With r²SCAN, we obtain for an In atom (bonded to 5 O; 3.31 Å from the defect) at an O vacancy holding one H (charge +1; as H on metal; the missing O was bonded to 2 Ga and 1 Zn; nearest metals Ga at 1.9 Å, Zn at 2.7 Å, Ga at 3.1 Å, Zn at 3.2 Å and Ga at 3.3 Å) in low-density amorphous InGaZnO4 (5.24 g/cm³) (remark: such values missed their lab check, which had only other elements; a learned potential made the glass) a ¹¹⁵In quadrupolar coupling constant C_Q of 341 MHz and an EFG asymmetry parameter η of 0.70.